monoclinic silver platinum oxide (Ag₂PtO₃) (C2/m)
functional: r2SCAN
calculated Eg^dir: 0.42 eV

monoclinic barium ruthenium oxide (BaRuO₄) (P2₁/c)
functional: HSE06
calculated Eg^dir: 2.50 eV

orthorhombic Ta₃N₃SeS₂ (Pmmn)
functional: B3LYP
calculated Eg^dir: 1.77 eV
volumetric mass density: 4.47 g/cm3

orthorhombic lithium manganese gallium telluride (Li₂Mn₃Ga₂Te₈) (F222)
functional: r2SCAN
calculated Eg^dir: 0.35 eV

monoclinic KV₃Si₆O₁₇ (Cm)
functional: r2SCAN+U+rVV10
calculated Eg^dir: 1.25 eV

monoclinic bismuth gallium oxide (BiGaO₃) (Pc)
functional: HSE06
calculated Eg^dir: 4.05 eV

rhombohedral Y₂Mg₃As₂N₂ (R3̄m)
functional: HSE06
calculated Eg^dir: 1.08 eV
calculated energy gap including spin-orbit interaction: 0.57 eV

trigonal bismuth tin telluride (Bi₂SnTe₅) (P3̄m1)
functional: r2SCAN+rVV10
calculated Eg^dir: 0.58 eV

orthorhombic calcium chromium oxide (Ca₃CrO₄) (Pmmm)
functional: HSE06
calculated Eg^dir: 2.68 eV
volumetric mass density: 3.72 g/cm3
signed distance to the hull of all other phases (positive above): 54 meV/atom

Zn9Be2Mn2As2Te10 (P-4m2)
functional: HSE06
calculated Eg^dir: 1.45 eV
calculated energy gap including spin-orbit interaction: 1.39 eV

tetragonal calcium cadmium oxide (CaCd₄O₅) (I4/m)
functional: HSE06
calculated Eg^dir: 2.59 eV

tetragonal Zn₂InSbN₄ (I4̄)
functional: HSE06
calculated Eg^dir: 1.19 eV